Calculated properties

VC in Fm-3m, interstitial B, under 1 bar each of B2H6 and H2, if no compound forms; r2SCAN+rVV10 on rescaled r2SCAN geometries (remark: not checked against measurements; run without spin, though r2SCAN would give the crystal moments); common logarithm of the equilibrium B-to-host atom ratio in solid solution at 100 °C: -17.2; common logarithm of the equilibrium B-to-host atom ratio in solid solution at 400 °C: -7.3; common logarithm of the equilibrium B-to-host atom ratio in solid solution at 800 °C: -2.6